DFT results

We ran HSE06 on a sheet of TiSnSe4 (remark: doubtful: this k-mesh is coarse for a metal) and found that its work function φ is 5.77 eV.
When a sheet of Re2S3Se is calculated with PBE (remark: doubtful), the work function φ is 4.33 eV.
When a two-dimensional structure of NbZrS2Te2 (in-plane strain: -1.2%, biaxial) is calculated with PBEsol, the work function φ is 4.70 eV.
When a two-dimensional structure of HfNbSeSTe2 is calculated with LDA, the work function φ is 4.97 eV.
We ran RPBE on a two-dimensional structure of SnMoSe4 (+1.6% in-plane uniaxial strain perpendicular to the shortest lattice vector) and found that its work function φ is 5.20 eV.
When a sheet of TiSnSSe3 (+3% uniaxial strain along a shortest lattice vector, other dimensions held) is calculated with PBEsol, the work function φ is 5.84 eV.
When a two-dimensional structure of GeBi2Se2Te2 (+2% in-plane uniaxial strain perpendicular to the shortest lattice vector) is calculated with PBE (remark: doubtful), the work function φ is 4.53 eV.
We ran LDA on a two-dimensional structure of Bi3O4 and found that its work function φ is 4.94 eV.
When a two-dimensional structure of zirconium(IV) telluride (ZrTe2) is calculated with PBEsol, the work function φ is 4.92 eV.
We ran PBEsol on a two-dimensional structure of SnCuO2 (ΔL/L_0 = +4.5% along the in-plane direction orthogonal to a shortest lattice vector, other dimensions clamped) and found that its work function φ is 5.33 eV.
When a sheet of SnGeBi4Se8 (+2.4% biaxial strain in its plane) is calculated with SCAN (remark: doubtful: the k-mesh, or the interpolation on it, may be too coarse), the work function φ is 5.87 eV.
We ran PBEsol on a two-dimensional structure of Sn2VSe6 and found that its work function φ is 5.66 eV.